Simulation summary

A defect pair of nitrogen on the oxygen site and magnesium on the aluminum site in rhombohedral perovskite LaAlO3 was studied in HSE06, where its net magnetic moment of the defect with charge +4 equals 0 μB, its net magnetic moment of the defect with charge +3 equals 1 μB, its net magnetic moment of the defect with charge +2 equals 0 μB, its net magnetic moment of the defect with charge -1 equals 1 μB and its net magnetic moment of the defect with charge -2 equals 0 μB.

rock salt SmS (4f electrons treated as valence) was studied in PBEsol, where its spin moment per Sm atom equals 5.57 μB.